First-principles data

the reaction Ru(dmpd)* → Ru(CH3C(CH2)CC(CH2)CH3)* + H* on Ru(10-11), dmpd: 2,4-dimethylpentadienyl / RPBE//rev-vdW-DF2 (remark: this method puts whole depositions too far uphill) / reaction energy at infinite separation of the adsorbed species: 0.11 eV